gaseous Mg(NH2)(NHtBu)⁻ (doublet, anion of: amido(tert-butylamido)magnesium) was studied in ωB97X-D3(BJ), where its q_Hirshfeld(Mg) equals -0.02 e, its total Hirshfeld charge of the coordinated NH2 group equals -0.46 e, its Hirshfeld charge of the NHtBu ligand equals -0.52 e, its spin population (Hirshfeld) of the magnesium atom equals 0.87, its Hirshfeld-integrated spin density on the amide (NH2) ligand equals 0.06 and its Hirshfeld α−β population summed over the NHtBu ligand equals 0.07.